Simulation summary

| Crystal | Space group | Case | Theory | Formation energy [eV per atom] |
|---|---|---|---|---|
| MgAuO₂(NO₃) | Pbca | non-spin-polarized | r2SCAN+rVV10 | -0.98 |
| ordered GaAs₀.₆P₀.₄ | C2 | - | HSE06 | -0.47 |
| Sr₃CoNbN₄ | P2₁2₁2₁ | - | r²SCAN | -0.93 |
| ordered Ta₀.₅Nb₀.₅SiN₃ | Pm | - | r²SCAN | -1.14 |
| Ti₁₇CrO₃ | R3m | - | GGA-PBEsol | -0.77 |
| TaB₆ | P3̄m1 | - | r²SCAN | -0.25 |
| Cu₅FeSc₂Ga₃AlO₁₃ | P3m1 | - | r2SCAN+U | -2.10 |
| Zn₂WO₅ | C2/c | - | r²SCAN | -1.99 |